DFT results

According to r2SCAN-D4//ωB97X-D3(BJ), gas-phase ligand exchange between WO$_{2}$Cl$_{2}$ and Zn(C$_{2}$H$_{5}$)$_{2}$ to form WO$_{2}$(C$_{2}$H$_{5}$)Cl and Zn(C$_{2}$H$_{5}$)Cl (remark: not checked against measurements) has an activation enthalpy at 298 K (from separated reactants, singlet path) of -7.2 kJ/mol.
At the ωB97M(2)//PBE0-D3(BJ) level, the gas-phase reaction Zr(NiPr2)(OMe)3 → Zr(NHiPr)(OMe)3 + propene (remark: not checked against measurements) shows an activation enthalpy at 298 K (one step) of 273.4 kJ/mol.
According to CCSD(T)//PBE0-D3(BJ), the gas-phase reaction ZnHI → Zn + HI (remark: not checked against measurements) has an activation enthalpy at 298 K (one step) of 254.5 kJ/mol.
According to ωB97M-V//PBE0-D3(BJ), the gas-phase reaction ZnMe2 + NH3 → ZnMe(NH2) + CH4 (remark: not checked against measurements; the barrier from the reactants' complex may be much higher) has an activation enthalpy at 298 K (one step, from separated reactants) of 114.7 kJ/mol, a Gibbs energy of activation at 298 K and 1 bar (one step, from separated reactants) of 152 kJ/mol, a Gibbs energy of activation at 500 K and 1 bar (one step, from separated reactants) of 177 kJ/mol and a Gibbs energy of activation at 700 K and 1 bar (one step, from separated reactants) of 202 kJ/mol.
According to PBE0-D3(BJ)//ωB97X-D3(BJ), the gas-phase abstraction MoCl4 + CH3 → MoCl3 + CH3Cl (remark: the same calculation in ωB97M-V missed its lab check on activation energies) has an activation enthalpy at 298 K (from separated reactants, quartet path) of 23.6 kJ/mol.
At the r2SCAN-D4//PBE0-D3(BJ) level, the gas-phase reaction TeCl2 + H2O → TeCl(OH) + HCl (remark: not checked against measurements; the saddle lies below the separated products; the barrier from the reactants' complex may be much higher) shows an activation enthalpy at 298 K (one step, from separated reactants) of 33.4 kJ/mol.
According to PW6B95-D3(BJ)//ωB97X-D3(BJ), the gas-phase oxidative addition Pt(CH3)2(cod) + CH4 → PtH(CH3)3(cod) (cod: 1,5-cyclooctadiene) (remark: the same calculation in ωB97M-V missed its lab check on activation energies) has an activation enthalpy at 298 K (from separated reactants, singlet path) of 216.7 kJ/mol.
At the r2SCAN-D4//ωB97X-D3(BJ) level, the gas-phase abstraction MoOCl4 + H → MoOCl3 + HCl (remark: the same calculation in ωB97M-V missed its lab check on activation energies) shows an activation enthalpy at 298 K (from separated reactants, doublet path) of -16.6 kJ/mol.
According to PBE0-D3(BJ)//ωB97X-D3(BJ), the gas-phase formation of Rh(C$_{2}$H$_{5}$)(acac)I(CO) from Rh(acac)(CO) and CH$_{3}$CH$_{2}$I via oxidative addition (acac: acetylacetonate) (remark: the same calculation in ωB97M-V missed its lab check on activation energies; backside and radical paths weren't searched) has an activation enthalpy at 298 K (from separated reactants, singlet path) of -40.9 kJ/mol.
According to PBE0-D3(BJ)//ωB97X-D3(BJ), gas-phase ligand exchange between SnCl$_{4}$ and Al(C$_{2}$H$_{5}$)$_{3}$ to form Sn(C$_{2}$H$_{5}$)Cl$_{3}$ and Al(C$_{2}$H$_{5}$)$_{2}$Cl (remark: not checked against measurements) has an activation enthalpy at 298 K (from separated reactants, singlet path) of -15.8 kJ/mol.
According to PW6B95-D3(BJ)//ωB97X-D3(BJ), the formation of MoOF$_{2}$ and CO$_{2}$ from MoO$_{2}$F$_{2}$ and CO by gas-phase O-atom transfer (remark: the same calculation in ωB97M-V missed its lab check on activation energies) has an activation enthalpy at 298 K (from separated reactants, singlet path) of 107.6 kJ/mol.
At the ωB97M-V//ωB97X-D3(BJ) level, the gas-phase silylation SiHCl3 + SiHCl3 → SiHCl2SiCl3 + HCl (remark: not checked against measurements) shows an activation enthalpy at 298 K (from separated reactants, singlet path) of 280.7 kJ/mol.
At the CCSD(T)//PBE0-D3(BJ) level, the gas-phase reaction Zn(OiPr)2 + H2S → Zn(OiPr)(SH) + iPrOH (remark: not checked against measurements; the reactants first form a complex; the barrier from the reactants' complex may be much higher) shows an activation enthalpy at 298 K (one step, from separated reactants) of -16.3 kJ/mol.
According to ωB97M-V//ωB97X-D3(BJ), the gas-phase silylation reaction BBr$_{3}$ + Si$_{2}$H$_{6}$ → BBr$_{2}$SiH$_{3}$ + SiH$_{3}$Br (remark: not checked against measurements) has an activation enthalpy at 298 K (from separated reactants, singlet path) of 129.8 kJ/mol.
At the ωB97M-V//PBE0-D3(BJ) level, the gas-phase reaction ZrCl3(NiPr2) → ZrHCl3 + iPrN=CMe2 (remark: not checked against measurements; the saddle lies below the separated products) shows an activation enthalpy at 298 K (one step) of 163.2 kJ/mol, a Gibbs energy of activation at 298 K and 1 bar (one step) of 164 kJ/mol, a Gibbs energy of activation at 500 K and 1 bar (one step) of 163 kJ/mol and a Gibbs energy of activation at 700 K and 1 bar (one step) of 162 kJ/mol.
According to r2SCAN-D4//ωB97X-D3(BJ), the gas-phase insertion reaction of SiH$_{2}$ with SiH$_{3}$CH$_{3}$ giving CH$_{3}$SiH$_{2}$SiH$_{3}$ (remark: the same calculation in ωB97M-V missed its lab check on activation energies) has an activation enthalpy at 298 K (from separated reactants, singlet path) of -84.8 kJ/mol.
According to r2SCAN-D4//PBE0-D3(BJ), the gas-phase reaction Ti(NEtMe)4 + NH3 → Ti(NH2)(NEtMe)3 + HNEtMe (remark: not checked against measurements; the barrier from the reactants' complex may be much higher) has an activation enthalpy at 298 K (one step, from separated reactants) of 42.6 kJ/mol.
According to r2SCAN-D4//PBE0-D3(BJ), the gas-phase reaction AlH2Ph → AlH + C6H6 (remark: not checked against measurements) has an activation enthalpy at 298 K (one step) of 270.6 kJ/mol.
At the r2SCAN-D4//PBE0-D3(BJ) level, the gas-phase reaction InH2(NHMe) → InH + MeNH2 (remark: not checked against measurements) shows an activation enthalpy at 298 K (one step) of 178.2 kJ/mol.
According to r2SCAN-D4//PBE0-D3(BJ), the gas-phase reaction SiMeCl3 + HF → SiFCl3 + CH4 (remark: not checked against measurements; the barrier from the reactants' complex may be much higher) has an activation enthalpy at 298 K (one step, from separated reactants) of 149.5 kJ/mol.
According to PBE0-D3(BJ), the gas-phase reaction SiH3(iBu) → SiH4 + Me2C=CH2 (remark: not checked against measurements) has an activation enthalpy at 298 K (one step) of 280.8 kJ/mol and an activation entropy at 298 K and 1 bar (one step) of -24 J/(mol K).
According to CCSD(T)//PBE0-D3(BJ), the gas-phase reaction Hf(MeCp)2Me(OMe) + H2O → Hf(MeCp)2Me(OH) + MeOH (remark: not checked against measurements; the barrier from the reactants' complex may be much higher) has an activation enthalpy at 298 K (one step, from separated reactants) of 22.5 kJ/mol.
At the PBE0-D3(BJ)//ωB97X-D3(BJ) level, the gas-phase reaction MoO2Br2 + HOSiH2OSiH2OH → MoO2(OSiH2OSiH2OH)Br + HBr (second reactant: a molecular model of a pair of neighbouring silanols; surface modeled: silica) (remark: not checked against measurements; a proton relay through the neighboring OH wasn't searched, and can be far lower; another of the model's groups binds in the highest saddle, which may lie too low) shows an activation enthalpy at 298 K (from separated reactants, singlet path) of 1.6 kJ/mol.
According to PW6B95-D3(BJ)//ωB97X-D3(BJ), the gas-phase reaction Al(CH3)3 + SiH(OSiH3)3 → AlH(CH3)2 + Si(CH3)(OSiH3)3 (second reactant: a molecular model of a hydride; surface modeled: silica) (remark: not checked against measurements) has an activation enthalpy at 298 K (from separated reactants, singlet path) of 63.9 kJ/mol.